{"compound": "P2O2Te", "space_group": "I4/mmm", "method": "HSE", "formation energy from the elements [eV atom⁻¹]": 0.05}
{"compound": "Na2AgTlF6", "space_group": "R3", "method": "vdW-DF3-opt1", "remark": "doubtful: it includes the strain energy of another functional's geometry", "formation energy from the elements [eV atom⁻¹]": -2.13}
{"compound": "AgCuCdSiS4", "space_group": "I-4", "method": "GAM", "formation energy from the elements [eV atom⁻¹]": -0.42}
{"compound": "In3AlN3Sb", "space_group": "Pm", "method": "HSE", "remark": "doubtful: it includes the strain energy of another functional's geometry", "formation energy from the elements [eV atom⁻¹]": -0.06}
{"compound": "FeCo5", "space_group": "Cmmm", "method": "PET-OMat-S (machine-learned potential)", "formation energy from the elements [eV atom⁻¹]": 0.01}
{"compound": "HfCoNiSi2", "space_group": "Cccm", "method": "SevenNet-l3i5 (machine-learned potential)", "formation energy from the elements [eV atom⁻¹]": -0.78}
{"compound": "4H-SiC", "system": "started as P63mc (form 1)", "observed": "formation enthalpy = -66.6 kJ/mol (4H)", "method": "SevenNet-l3i5 (machine-learned potential)", "formation energy from the elements [eV atom⁻¹]": -0.27}
{"compound": "Mn2Rh3Sb", "space_group": "P-3m1", "method": "GGA-PBEsol", "formation energy from the elements [eV atom⁻¹]": -0.24}
{"compound": "Ba2Zn2PAsO", "space_group": "Cm", "method": "SevenNet-0+D3(BJ) (machine-learned potential)", "formation energy from the elements [eV atom⁻¹]": -1.20}
{"compound": "Hg2Zn3SSe4", "space_group": "R3m", "method": "HSE", "formation energy from the elements [eV atom⁻¹]": -0.62}
{"compound": "Lu2Al3P3S3", "space_group": "Pmm2", "method": "N12", "formation energy from the elements [eV atom⁻¹]": -0.91}
{"compound": "Ti2MoS2Se4", "space_group": "P3m1", "method": "vdW-DF-cx", "remark": "doubtful: it includes the strain energy of another functional's geometry", "formation energy from the elements [eV atom⁻¹]": -1.07}
{"compound": "NpAl2", "space_group": "Fd-3m", "method": "LDA", "formation energy from the elements [eV atom⁻¹]": 0.10}
{"compound": "SiTe2", "space_group": "I4/mcm", "method": "LDA", "formation energy from the elements [eV atom⁻¹]": 0.27}
{"compound": "IrNi2Si4", "space_group": "R-3m", "method": "LDA", "formation energy from the elements [eV atom⁻¹]": -0.50}
{"compound": "MgPdNiIn", "space_group": "F-43m", "method": "GGA-PBEsol", "formation energy from the elements [eV atom⁻¹]": -0.42}